Compound & Symmetry & Case & Functional & Remark & Result \\
\hline
FeZnO₂ & C2/m & - & revPBE & not the ground state; doubtful & density of states within about 0.4 eV of the Fermi energy 0.567 states/eV per atom \\
WCu & P4/mmm & - & DFT (PBEsol) & - & ρ 15.09 g cm⁻³; nearest-neighbor distance averaged over all atoms 2.615 Å; lattice parameter along the a axis 2.615 Å; lattice constant c 3.980 Å; ⟨d⟩ from the Cu site to its 14 NNs 2.828 Å \\
Pb7S4Se3 & R3m & - & AM05 & doubtful: the gap is so narrow that the bands may be inverted & electron effective mass m* 0.12 mₑ \\
gallium antimonide & - & - & DFT (PBE) & - & ΔE (vs. Pm-3m phase) -295.7 meV per atom \\
ordered InCl₀.₅Br₀.₅ & - & sheet, isotropic in-plane strain of +3% & GLLB-SC & - & hole effective mass mh* harmonically averaged over directions 0.611 mₑ \\
Sc3In3AlN7 & Cm & +3% biaxial strain in the (001) plane & MACE-MPA-0 (machine-learned potential) & - & strain energy 24.37 meV per atom; direction-averaged in-plane stress σip (positive for tension) 10.11 GPa \\
SrGa₄ & I4/mmm & - & DFT (PBE) & - & out-of-plane (c-axis) ρλ product 43.12 10⁻¹⁶ Ω m² \\
Ni2SeTe & P-6m2 & - & DFT (PBEsol) & - & nearest-neighbor distance averaged over all atoms 2.521 Å; lattice parameter along the a axis 3.826 Å; lattice constant c 5.127 Å; ⟨d⟩ from the Ni site to its 8 NNs 2.557 Å \\